Calculated properties

Zr4SnPN2 (P-6m2); DFT (r2SCAN); density of electronic states g(E) within roughly 0.2 eV on either side of the Fermi level: 0.319 states/eV per atom
Hf2NbB6 (P6/mmm); PET-MAD-S 1.6 (machine-learned potential); formation enthalpy: -1.01 eV/atom
Ga₂SiS (I-42d); DFT (r2SCAN) (remark: doubtful: two programs disagree under PBEsol); cell volume per atom: 21.5 Å³/atom
Y₂RhNiAl (Imm2); PET-OMat-S (machine-learned potential); cell volume per atom: 19.6 Å³/atom
BeAs₂ (P2₁/c), neutral arsenic self-interstitial (Asᵢ), 48-site supercell, μ_As at the As-rich limit; hybrid DFT (HSE06) (remark: doubtful: it includes the strain energy of another functional's geometry); formation energy: 2.71 eV
Sc7Cl12 (R-3), In substituting for Sc (6-fold site), 1 in 14; mBEEF; density of electronic states g(E) within roughly 0.4 eV on either side of the Fermi level: 0.666 states/eV per atom
Pt5PdCu4 (P4/mmm), (101) surface, 10.8 Å film; DFT (r2SCAN); surface formation energy: 1.96 J m-2
NaBaNb₂O₆ (P4/mmm); DFT (PBEsol); formation enthalpy: -2.78 eV/atom
Ti₃Ir₂Ge₃ (P-62m), (10-10)-oriented surface, 6.1 Å slab; DFT (PBEsol); electron work function: 4.54 eV
AlN (Fm-3m), Cr substituting for Al, 1 in 27; r2SCAN+rVV10; net spin magnetization integrated over the cell: 3 μB; maximum local spin moment: 2.527 μB
NbIr₃ (P6₃/mmc); DFT (r2SCAN); bulk modulus B_0: 338 GPa
Ti2BN (Cmcm); N12; density of electronic states g(E) within roughly 0.4 eV on either side of the Fermi level: 0.410 states/eV per atom
H3CdSI3 (P1); r2SCAN+D3(BJ); formation enthalpy: -0.48 eV/atom
TiMnIrZn (F-43m), (110)-oriented surface, 8.5 Å slab; DFT (r2SCAN) (remark: doubtful); density of electronic states g(E) within roughly 0.2 eV on either side of the Fermi level: 0.408 states/eV per atom; spin polarization near the Fermi level: 22.70 %; maximum local spin moment: 4.087 μB
YSc4Al2N7 (C2/m); DFT (r2SCAN); a-axis lattice constant: 10.43 angstrom; cell length b: 3.138 angstrom; unit-cell edge length c: 9.572 angstrom
Li₃ClI₂ (Imm2), (100)-oriented surface, 8.6 Å slab; BEEF-vdW (remark: doubtful: it includes the strain energy of another functional's geometry); surface formation energy: 0.18 J m-2
HfPt₅Pb₂ (I4/mmm); DFT (PBEsol); formation enthalpy: -0.26 eV/atom
Cu₂ZnSnO₄ (Pmm2), indium-on-copper substitution (In_Cu) (site 1 of 2), 1/8 substitution; TASK; spin polarization near the Fermi level: -22.00 %; net spin magnetization integrated over the cell: 2.292 μB; maximum local spin moment: 0.567 μB
K₂TlBr₃ (Immm); DFT (r2SCAN); cell volume per atom: 36.5 Å³/atom
Zr₅VRu₄ (P4/mmm); hybrid DFT (HSE06) (remark: not the ground state; doubtful: it includes the strain energy of another functional's geometry); formation enthalpy: -0.65 eV/atom
Cd2HgSe2Te (P3m1), (11-20) surface, 6.6 Å film; r2SCAN+D3(BJ); surface formation energy: 0.39 J m-2
CdZnS2 (Pmc21), (110) surface, 10.2 Å film; r2SCAN+D3(BJ)-ATM; calculated band gap E_g: 2.24 eV
PbSn₅Se₆ (C2/m); hybrid DFT (HSE06) (remark: doubtful: the cell's symmetry or starting geometry may have kept it from a lower structure); calculated HOMO-LUMO gap: 0.033 eV
La₂Au₂Ga (P4/mbm), (100)-oriented surface, 3.9 Å slab; TASK; density of electronic states g(E) within roughly 0.2 eV on either side of the Fermi level: 0.759 states/eV per atom